At the LAK on r2SCAN geometries level, an O atom (bonded to 3 Ga and 1 Zn; 3.33 Å from the defect) at an O vacancy (charge 0; the missing O was bonded to 1 In and 3 Zn; nearest metals In at 1.4 Å, Zn at 1.7 Å, Zn at 2.1 Å, Zn at 2.4 Å and Ga at 3.7 Å) in amorphous InGaZnO4 (cooled at 270 K/ps) (remark: such values missed their lab check; a learned potential made the glass) shows a quadrupole coupling C_Q of ¹⁷O of -2.92 MHz.